{"compound": "LiTiRhGe", "space_group": "F-43m", "method": "r²SCAN", "E_form [eV per atom]": -0.79}
{"compound": "Sb4S4I3Cl", "space_group": "Cm", "method": "PET-OMat-S+D3(BJ) (machine-learned potential)", "E_form [eV per atom]": -0.53}
{"compound": "bismuth selenide bromide", "space_group": "R3m", "method": "PET-OMat-S+D3(BJ) (machine-learned potential)", "E_form [eV per atom]": -0.68}
{"compound": "Ru4Hf3Si", "space_group": "Im-3m", "method": "PET-OMAD-S (machine-learned potential)", "E_form [eV per atom]": -0.75}
{"compound": "MoPd2", "space_group": "R-3m", "method": "HSE06", "E_form [eV per atom]": -0.01}
{"compound": "ZnZr3Ti2", "space_group": "P4/mmm", "method": "WC", "E_form [eV per atom]": -0.05}
{"compound": "Cs2ZrBr5Cl", "space_group": "Cm", "method": "r²SCAN", "E_form [eV per atom]": -2.08}
{"compound": "Li4IrCu", "space_group": "I422", "method": "HSE06", "E_form [eV per atom]": -0.02}
{"compound": "ordered HgSe0.75S0.25", "space_group": "Amm2", "method": "PET-OMat-S (machine-learned potential)", "E_form [eV per atom]": -0.15}
{"compound": "NaLi5Cl3Br3", "space_group": "P1", "method": "PBEsol", "E_form [eV per atom]": -1.74}
{"compound": "Ni2AuSi", "space_group": "P4/mmm", "method": "HSE06", "E_form [eV per atom]": -0.11}
{"compound": "VNb5N3", "space_group": "Cm", "method": "r2SCAN+SOC", "E_form [eV per atom]": -1.03}
{"compound": "Ba2RhVO6", "space_group": "Fm-3m", "method": "PBEsol", "E_form [eV per atom]": -2.36}
{"compound": "CaBeZnTe3", "space_group": "P3m1", "method": "PET-MAD-S 1.6 (machine-learned potential)", "E_form [eV per atom]": -0.78}
{"compound": "Fe3Cu3Sb2As", "space_group": "P-6", "method": "r2SCAN+rVV10", "remark": "not the ground state", "E_form [eV per atom]": 0.24}
{"compound": "TiCr5", "space_group": "C2/m", "method": "HSE06", "E_form [eV per atom]": 0.90}